DFT results

Within DFT-r2SCAN, an Ac5B10C5Ni6Rh4(114) slab (I-4m2) (no spin) is found to have a surface energy γ of 1.44 J/m2.